Simulation summary

Hf$_3$S$_2$Se$_3$Te (P3m1, no. 156) was studied in LDA, where its formation enthalpy equals -1.42 eV atom⁻¹. Ga$_2$Al$_4$N$_3$P$_3$ (Cm, no. 8) was studied in HSE06+D3(BJ), where its formation enthalpy equals -0.59 eV atom⁻¹. Mo$_7$Ta$_2$W$_3$ (Immm, no. 71) was studied in PET-OMAD-S (machine-learned potential), where its formation enthalpy equals -0.09 eV atom⁻¹. Within r²SCAN+D4, CsH$_2$As (C2, no. 5) is found to have a formation enthalpy of -0.34 eV atom⁻¹. Within r²SCAN, CaMgIn2 (Fm-3m) is found to have a formation enthalpy of -0.38 eV atom⁻¹. CsScS2 (C2/c) was studied in LDA (remark: doubtful: it includes the strain energy of another functional's geometry), where its formation enthalpy equals -1.81 eV atom⁻¹. Sr2ZnTe2F2 (P-4m2) was studied in LDA (remark: doubtful: it includes the strain energy of another functional's geometry), where its formation enthalpy equals -2.38 eV atom⁻¹. Hg$_2$Cd$_3$SSe$_4$ (R3m, no. 160) was studied in LDA (remark: doubtful: it includes the strain energy of another functional's geometry), where its formation enthalpy equals -0.41 eV atom⁻¹. Within r²SCAN, BeCd$_4$S$_4$Se (R3m, no. 160) is found to have a formation enthalpy of -0.79 eV atom⁻¹. BAs (Fm$\bar{3}$m, no. 225) was studied in LDA, where its formation enthalpy equals 0.83 eV atom⁻¹. Within PBEsol, Ce2Rh (R-3m) is found to have a formation enthalpy of -0.36 eV atom⁻¹. K2TaRuO6 (Fm-3m) was studied in TPSS (remark: doubtful: the cells may be in different spin or electronic states, so their differences needn't come from the stated change), where its formation enthalpy equals -1.91 eV atom⁻¹.